First-principles data

[scalar-relativistic ωB97M-V] niobium–technetium neutral-atom pair in isolation, for the lowest-energy unrestricted determinant found (remark: unlike r2SCAN's): net number of unpaired electrons at 0.3 Å = 0.00, net number of unpaired electrons at 0.4 Å = 2, net number of unpaired electrons at 0.5 Å = 0.00, net number of unpaired electrons at 0.6 Å = 0.00, net number of unpaired electrons at 0.7 Å = 0.00
[r2SCAN + T-matrix and Boltzmann transport] zinc-blende aluminum arsenide, Co_Al center, defect density 1e20 cm-3, -1 charge state, 3 unpaired spins, electron-phonon scattering not included (remark: this method missed its lab check on dopants that give free carriers; the defect's scattering is probably a little low; leaves out scattering by the defect's spin or reorientation): κ_lat(200 K) = 87.1 W m⁻¹ K⁻¹, κ_lat(400 K) = 46.6 W m⁻¹ K⁻¹, κ_lat(600 K) = 31.3 W m⁻¹ K⁻¹
[LAK + Landauer transport] asymmetric 83° GB with boundary planes (1 0 -1) and (-3 3 -2) in MoSi2 with the C11b structure (remark: the same calculation in r2SCAN missed its lab check on pure metals' clean boundaries; sensitive to the cell, as the crystal has few channels): resistance-area product = 44.7 fΩ m², average electron reflection coefficient, incident from the (1 0 -1) grain = 83.5 %, average electron reflection coefficient, incident from the (-3 3 -2) grain = 82.6 %, Landauer conductance divided by cross-sectional area = 0.01859 ×10¹⁵ S/m²
[rev-vdW-DF2//r2SCAN+rVV10] amorphous Si3N4 with 4.3 NH2 and 4.3 NH per nm², reaction N-H* + SiMe3(NMe2) → N-SiMe3* + HNMe2 (SiMe3(NMe2) = (dimethylamino)trimethylsilane), 1.16 nm² cell (remark: r2SCAN+rVV10 missed its lab check on barriers; its edge-sharing tetrahedra may be unusually reactive; one patch of a glass that a learned potential made; the slab has a lower form): surface reaction barrier starting from the adsorbed state = 1.32 eV, ΔETS (vs. separated reactants) = 0.69 eV
[optB88-vdW//r2SCAN+rVV10] bare W(110) slab, reaction [CH3S]* + HfCl4 → Cl* + [CH3S]HfCl3 at a full inhibitor layer of methanethiol (bound by MeSH → CH3S* + ½ H2; 8.1 per nm²), in-plane cell area 1.48 nm² (remark: not checked against measurements; from a constrained structure, not a true saddle): ΔETS (vs. separated reactants) = 1.49 eV, surface reaction barrier starting from the adsorbed state = 2.05 eV
[r2SCAN+rVV10 with HSE06 band edges] zinc-blende gallium antimonide, In_Ga center: sole stable charge state = 0.00 e
[rev-vdW-DF2] MoHO2Br adsorbed on Mo(110) (remark: some starts fell apart, so it may be short-lived): maximum Mo-O bond length within the adsorbate = 2.23 angstrom
[ωB97M-V/SMD//B3LYP-D4] breaking of the Si–N linkage by the OH⁻ ion in water for hydrogen-rich nitride or polysilazane modeled as the SiH(NH2)2-NHSiH3 cluster, plus 3 explicit H2O, etchant conc. 1 M, proceeding associatively (remark: this method missed its lab check; ωB97M-V's Si-N barriers are far below those from measured etch rates): gas-phase electronic contribution to the activation free energy at 25 °C = -47.3 kJ mol⁻¹, continuum solvation contribution to the Gibbs energy of activation at 25 °C = 26.9 kJ mol⁻¹, ZPE correction to the activation free energy at 25 °C = 14.3 kJ mol⁻¹, thermal correction to ΔH‡ at 25 °C (ZPE not included) = -7.7 kJ mol⁻¹, -TΔS term in the Gibbs free energy barrier at 25 °C = 70.4 kJ mol⁻¹
[r2SCAN+rVV10] WZ Al0.75Sc0.25N(0001) between (0001)-oriented hafnium plates with no voltage across them, 8 cation planes thick, ordered alloy with zigzag chains of the rarer cation, hcp Hf strained to fit the film, single domain, at the interface that the polarization points away from (remark: not checked against measurements; an interface reacted): areal density of N(film)–Hf(electrode) contacts = 50.2 per nm², length of the shortest contact between nitrogen in the film and hafnium in the electrode = 2.18 angstrom, mean interfacial bond length between film N and electrode Hf = 2.28 angstrom, areal density of Al(film)–Hf(electrode) contacts = 25.1 per nm², length of the shortest contact between aluminum in the film and hafnium in the electrode = 2.85 angstrom, mean interfacial bond length between film Al and electrode Hf = 2.93 angstrom
[ωB97X-D3(BJ)] gaseous SiCl(NH3)⁻, triplet, in loosely held pieces, anion of: amminechlorosilicon: d(Si–Cl) = 2.235 angstrom, d(Si–N) = 3.786 angstrom
[HSE06 on r2SCAN geometries] amorphous Ga2O3, O atom (bonded to 3 Ga; to 4 Ga without the defect; 3.66 Å from the defect) at an O vacancy (charge +2; the missing O was bonded to 2 Ga; nearest metals Ga at 2.4 Å, Ga at 2.7 Å, Ga at 3.0 Å, Ga at 3.3 Å and Ga at 3.5 Å) (remark: such values missed their lab check; a learned potential made the glass): nuclear quadrupole coupling constant C_Q of ¹⁷O = 5.32 MHz
[PBE0-D3(BJ) on r2SCAN+rVV10 geometries] low-k organosilicate glass (SiCOH) with a 2:3 CH3:Si ratio (Si27C18O45H54 supercell), reaction Si-CH3 + H2 → Si-H + CH4 of one molecule with one Si-CH3 bond, single site chosen for a low-energy transition state: bond length 1.84 Å, Si under attack with 3 O and 1 C neighbors, departing C with 3 H and 1 Si neighbors and angles to the bond of 110°, 111° and 112° (remark: not checked against measurements; the glass is a bond-switching model): energy of the pre-reaction complex relative to the gas-phase molecule and the bare glass = -0.13 eV
[r2SCAN+rVV10] BH3 on clean Si(100)-p(2×2) with buckled dimers, coverage 0.85 × 10¹⁴ cm⁻², molecular state (remark: partly dissociated, with a bond stretched by over 18%): slab deformation energy = 0.23 eV, distortion energy of the adsorbate, E_dist,ads = 1.88 eV, interaction energy of the deformed adsorbate and surface = -4.30 eV, E_ads,nl (nonlocal dispersion part of the adsorption energy) = -0.11 eV, change in zero-point energy upon adsorption = 0.08 eV, highest-frequency harmonic mode of the adsorbate = 2626 cm-1
[PBEsol on rescaled r2SCAN geometries] copper (Cu) (Fm-3m, No. 225), F_Cu-N_i pair, 108-site supercell, pair distance 2.62 Å, no shared host neighbors, N coordinated to 5 Cu (remark: not checked against measurements): Eb (positive if bound) = 0.281 eV
[r2SCAN] amorphous In-Ga-Zn oxide (In:Ga:Zn = 2:1:1), Zn atom (bonded to 4 O; 2.40 Å from the defect) at interstitial H (charge +1; as a hydroxyl; nearest metals Zn at 2.4 Å, Ga at 2.5 Å, In at 2.6 Å, In at 2.7 Å and In at 2.7 Å) (remark: such values missed their lab check; a learned potential made the glass): C_Q (e²qQ/h) of ⁶⁷Zn = -19.8 MHz, electric field gradient asymmetry parameter = 0.07
[PBEsol] γ-titanium aluminide (P4/mmm, No. 123) (remark: not checked against measurements): spin-summed Fermi surface area = 35.4 Å⁻², mean Fermi velocity vF = 4.30 ×10⁵ m/s, electronic density of states at the Fermi energy, N(EF) = 0.881 states/(eV atom)
[r2SCAN+rVV10] InF3(01-12) facet, reaction In* + 3 F* + 2 SiBr4(g) → In vacancy + InFBr2(g) + 2 SiFBr3(g) at a top In atom (originally bonded to 6 F), 1.17 nm² slab cell (remark: this method missed its lab check on which materials etch): overall reaction energy per atom removed = 2.26 eV
[r2SCAN+rVV10] bare Ru(0001), (1-ethyl-1,4-cyclohexadiene)(ethylbenzene)ruthenium adsorbed on a full inhibitor layer of pyridine (bound by pyridine → pyridine*; 2.5 per nm²), less one molecule per cell,, 1.57 nm² cell: shortest C–Ru distance between the molecule and the surface (C in the molecule, Ru in the surface) = 2.18 angstrom, precursor Ru height above the top non-hydrogen atom of the undisturbed layer = 1.8 angstrom, net Bader charge of the adsorbed molecule = -0.33 e
[ωB97M-V//r2SCAN+rVV10] bulk NiCl2 (R-3m), etch reaction NiCl2(s) + Htfac(g) → NiCl(tfac)(g) + HCl(g) (tfac = trifluoroacetylacetonate) (remark: only r2SCAN+rVV10 has a lab check's verdict): overall reaction energy per atom removed = 2.33 eV
[RPBE//r2SCAN+rVV10] fluorinated α-Al2O3(0001) with 10.2×10¹⁴ F/cm², reaction Al* + 3 F* + 2 H2(g) → Al vacancy + AlH2F(g) + 2 HF(g) at a top Al atom (originally bonded to 3 F and 3 O), reconstructed surface, 1.37 nm² cell (remark: r2SCAN+rVV10 missed its lab check on which materials etch; the starting site has a lower form; the surface has many rebuilt forms, and lower ones may exist): overall reaction energy per atom removed = 5.93 eV
[scalar-relativistic PBE0] scandium–tantalum neutral-atom pair in isolation, head-on impact, CM-frame energies, lowest electronic state obtained (remark: not checked against measurements; lacks spin-orbit coupling, which matters here): classical turning point at 1 eV = 1.770 angstrom, classical turning point at 3 eV = 1.678 angstrom, classical turning point at 10 eV = 1.513 angstrom, classical turning point at 30 eV = 1.316 angstrom, classical turning point at 100 eV = 1.062 angstrom
[r2SCAN] PtAl (P213, No. 198), freestanding 1.72-nm-thick (110)-oriented thin film, film of 30 atomic layers, two Al-terminated surfaces cut 0.65 Å above the underlying Al/Pt layer, conduction along [001] at 300 K, site-projected using atomic spheres: fraction of the ballistic conductance carried by layer 7 from the top (Al) = 0.6 %, G_layer/G_total (ballistic, layer 8 from the top, Al/Pt) = 4.5 %, fraction of the ballistic conductance carried by layer 9 from the top (Pt) = 4.4 %, fraction of the ballistic conductance carried by layer 10 from the top (Pt) = 4.1 %, G_layer/G_total (ballistic, layer 11 from the top, Al/Pt) = 4.1 %, fraction of the ballistic conductance carried by layer 12 from the top (Al) = 0.4 %
[DD-r2SCAN] monoclinic zirconium oxide, C_O–N_O, lowest formation energy configuration for each q (remark: not checked against measurements): V_rel (q = +2, EF = VBM) = 1.1 Å³, relaxation volume for q = +2, EF at the CBM = 1.7 Å³
[PBEsol] polar orthorhombic (Pca21) HfO2 with Gd on 12.5% of the cation sites, Si on 6.25% of the cation sites and compensating vacancies on 3.12% of the O sites, stress-free, one quasi-random Hf26Gd4Si2O62 cell, single domain, axis 1 the long one and 3 along the polarization as counted from fluorite (remark: not checked against measurements; the polar phase is strongly distorted): second-order elastic constant C44 = 60 GPa, second-order elastic constant C55 = 45 GPa, second-order elastic constant C66 = 80 GPa
[r2SCAN+rVV10 with HSE06 band edges] α-arsenic(III) telluride, F_Te center, at the 4i position with 3 As nearest neighbours at 2.82 Å on average (remark: this method missed its lab check): highest stable defect charge state = 1 e, lowest value of q among the stable charge states = -1 e
[B2GP-PLYP-D3(BJ)//ωB97X-D3(BJ)] gas-phase ion-pair formation e⁻ + W(CO)4(SMe2) → W(CO)4⁻ + Me2S⁺ + e⁻ (remark: not checked against measurements): thermochemical threshold at 0 K = 8.46 eV
[B2GP-PLYP-D3(BJ)//ωB97X-D3(BJ)] gaseous OsI2, name: osmium diiodide (remark: not checked against measurements): vertical ionisation energy (VIE) = 8.54 eV, IE_ad = 8.48 eV, adiabatic EA = 2.88 eV
[PBE0-D3(BJ)//ωB97X-D3(BJ)] the gas-phase dissociative electron attachment e⁻ + YCl3(NH3) → YCl3⁻ + NH3 (remark: not checked against measurements): thermochemical threshold at 0 K = -0.08 eV
[LDA] Al0.67Sc0.33N (wurtzite), La content 4.17% of cation sites, fully relaxed, single Al30Sc16La2N48 SQS: piezoelectrically stiffened longitudinal sound velocity along the c axis = 8.14 km s⁻¹
[CCSD(T)//ωB97X-D3(BJ)] dissociative electron attachment to gas-phase BO producing B⁻ and O (remark: not checked against measurements): thermochemical threshold at 0 K = 7.94 eV
[r2SCAN+rVV10] tetragonal (P42/nmc) phase of ZrO2 doped with Sc on 6.25% of cation sites, with 1.56% of the O sites vacant for charge compensation, epitaxial constraint: polar phase (111), biaxial strain +2%, orientation of lowest energy for this phase, 1 SQS, Zr30Sc2O63 (remark: the tetragonal cell is distorted, and is tetragonal only on average): average Bader charge of Sc = 2.11 e, average Bader charge of Zr = 2.69 e, average Bader charge of O = -1.35 e
[a collision-limit estimate on ωB97M(2)//PBE0-D3(BJ)] gas-phase reaction InCpCl2 → InCpCl + Cl (remark: not checked against measurements): log₁₀ of the upper-bound high-pressure-limit rate coefficient in s⁻¹ at 200 °C = -22.8, log₁₀ of the upper-bound high-pressure-limit rate coefficient in s⁻¹ at 300 °C = -15.8, log₁₀ of the upper-bound high-pressure-limit rate coefficient in s⁻¹ at 400 °C = -10.9